DFT results

Within r²SCAN, Sc4NiZn2Ga (R-3m) is found to have an average QTAIM atomic volume of Sc of 11.8 Å3, an average QTAIM atomic volume of Ni of 24.0 Å3, an average QTAIM atomic volume of Zn of 22.4 Å3 and an average QTAIM atomic volume of Ga of 25.8 Å3.
Within r²SCAN, tetragonal YMg2GeN (#123) is found to have an average QTAIM atomic volume of Y of 14.7 Å3, an average QTAIM atomic volume of Mg of 6.1 Å3, an average QTAIM atomic volume of Ge of 39.8 Å3 and an average QTAIM atomic volume of N of 18.9 Å3.
Within r²SCAN, monoclinic Y2CoGa3 (#8) is found to have an average QTAIM atomic volume of Y of 16.1 Å3, an average QTAIM atomic volume of Co of 18.7 Å3 and an average QTAIM atomic volume of Ga of 22.0 Å3.
Within r²SCAN, Pd6Sn2P (P-62m) is found to have an average QTAIM atomic volume of Pd of 16.6 Å3, an average QTAIM atomic volume of Sn of 16.3 Å3 and an average QTAIM atomic volume of P of 12.6 Å3.
Within r²SCAN+U, monoclinic Cu3Cr(PO4)4 (#6) is found to have an average QTAIM atomic volume of Cu of 9.8 Å3, an average QTAIM atomic volume of Cr of 7.5 Å3, an average QTAIM atomic volume of P of 2.8 Å3 and an average QTAIM atomic volume of O of 14.6 Å3.
Within r²SCAN, rhombohedral Sc4Ir3Ag (#166) is found to have an average QTAIM atomic volume of Sc of 10.0 Å3, an average QTAIM atomic volume of Ir of 25.7 Å3 and an average QTAIM atomic volume of Ag of 20.8 Å3.
tetragonal NaRh2GeAs (#107) was studied in r²SCAN, where its average QTAIM atomic volume of Na equals 8.9 Å3, its average QTAIM atomic volume of Rh equals 19.6 Å3, its average QTAIM atomic volume of Ge equals 19.0 Å3 and its average QTAIM atomic volume of As equals 21.2 Å3.
Within r²SCAN, trigonal Fe12N5 (#162) is found to have an average QTAIM atomic volume of Fe of 10.7 Å3 and an average QTAIM atomic volume of N of 9.2 Å3.
cubic Ca2ZnIn (#225) was studied in r²SCAN, where its average QTAIM atomic volume of Ca equals 15.5 Å3, its average QTAIM atomic volume of Zn equals 32.4 Å3 and its average QTAIM atomic volume of In equals 42.7 Å3.
Within r²SCAN, Cu5AlP (P4/mmm) is found to have an average QTAIM atomic volume of Cu of 13.1 Å3, an average QTAIM atomic volume of Al of 8.2 Å3 and an average QTAIM atomic volume of P of 15.4 Å3.
orthorhombic Zn(AsF6)F (#74) was studied in r²SCAN, where its average QTAIM atomic volume of Zn equals 8.9 Å3, its average QTAIM atomic volume of As equals 5.0 Å3 and its average QTAIM atomic volume of F equals 14.6 Å3.
Within r²SCAN, tetragonal SrPd4Bi2 (#136) is found to have an average QTAIM atomic volume of Sr of 19.1 Å3, an average QTAIM atomic volume of Pd of 19.7 Å3 and an average QTAIM atomic volume of Bi of 26.1 Å3.
hexagonal Mg3Rh2Ag3 (#189) was studied in r²SCAN, where its average QTAIM atomic volume of Mg equals 5.8 Å3, its average QTAIM atomic volume of Rh equals 25.6 Å3 and its average QTAIM atomic volume of Ag equals 22.2 Å3.
Within r²SCAN, tetragonal MoPd5Zn4 (#123) is found to have an average QTAIM atomic volume of Mo of 14.6 Å3, an average QTAIM atomic volume of Pd of 16.4 Å3 and an average QTAIM atomic volume of Zn of 11.2 Å3.
monoclinic SrUO2(TeO3)2 (#12) was studied in r²SCAN+rVV10, where its average QTAIM atomic volume of Sr equals 17.3 Å3, its average QTAIM atomic volume of U equals 14.6 Å3, its average QTAIM atomic volume of Te equals 18.4 Å3 and its average QTAIM atomic volume of O equals 15.4 Å3.
Within r²SCAN, monoclinic Y3Ru2Ga4 (#12) is found to have an average QTAIM atomic volume of Y of 16.4 Å3, an average QTAIM atomic volume of Ru of 25.6 Å3 and an average QTAIM atomic volume of Ga of 19.7 Å3.
trigonal Mg3Ni4In2 (#164) was studied in r²SCAN, where its average QTAIM atomic volume of Mg equals 5.7 Å3, its average QTAIM atomic volume of Ni equals 18.8 Å3 and its average QTAIM atomic volume of In equals 20.8 Å3.
monoclinic C4H6NO5Rh (#14) was studied in r²SCAN+rVV10, where its average QTAIM atomic volume of N equals 13.5 Å3, its average QTAIM atomic volume of H equals 6.2 Å3, its average QTAIM atomic volume of Rh equals 12.8 Å3, its average QTAIM atomic volume of C equals 7.7 Å3 and its average QTAIM atomic volume of O equals 15.2 Å3.
Within r²SCAN, tetragonal Mg3NbPd12 (#123) is found to have an average QTAIM atomic volume of Mg of 5.4 Å3, an average QTAIM atomic volume of Nb of 12.5 Å3 and an average QTAIM atomic volume of Pd of 17.9 Å3.
monoclinic La2CuS4 (#11) was studied in r²SCAN, where its average QTAIM atomic volume of La equals 20.4 Å3, its average QTAIM atomic volume of Cu equals 12.2 Å3 and its average QTAIM atomic volume of S equals 25.3 Å3.
Within r²SCAN, orthorhombic SrMgAu2Ge (#44) is found to have an average QTAIM atomic volume of Sr of 19.0 Å3, an average QTAIM atomic volume of Mg of 6.7 Å3, an average QTAIM atomic volume of Au of 29.8 Å3 and an average QTAIM atomic volume of Ge of 25.8 Å3.
trigonal YCu3S3 (#162) was studied in r²SCAN, where its average QTAIM atomic volume of Y equals 14.1 Å3, its average QTAIM atomic volume of Cu equals 12.8 Å3 and its average QTAIM atomic volume of S equals 23.2 Å3.
orthorhombic Ca2Pd2Hg (#71) was studied in r²SCAN, where its average QTAIM atomic volume of Ca equals 14.5 Å3, its average QTAIM atomic volume of Pd equals 27.3 Å3 and its average QTAIM atomic volume of Hg equals 29.0 Å3.
Within r²SCAN, orthorhombic TiTaB3 (#63) is found to have an average QTAIM atomic volume of Ti of 8.4 Å3, an average QTAIM atomic volume of Ta of 12.8 Å3 and an average QTAIM atomic volume of B of 9.0 Å3.